First-principles data

According to r2SCAN+rVV10, Na2TlHgCl6 (R3) has a net spin moment of 0.00 μB per atom.
According to r2SCAN+U, Ca₂FeO₆Zn (R3̄) has a net spin moment of 0.20 μB per atom.
At the r2SCAN level, FeRhZr₂ (P4/mmm) shows a net spin moment of 0.21 μB per atom.
According to r2SCAN, AlCo₂Hf₂ (Cmmm) has a net spin moment of 0.00 μB per atom.
According to r2SCAN, O₆PbPu₂ (C2/m) has a net spin moment of 0.00 μB per atom.
According to r2SCAN, Ti2Au3Zn (P-3m1) has a net spin moment of 0.25 μB per atom.
At the r2SCAN level, Ce₂MnRaS₅ (I4/mcm) shows a net spin moment of 0.22 μB per atom.
At the r2SCAN+U level, CsMnMo₂O₈ (C2/m) shows a net spin moment of 0.00 μB per atom.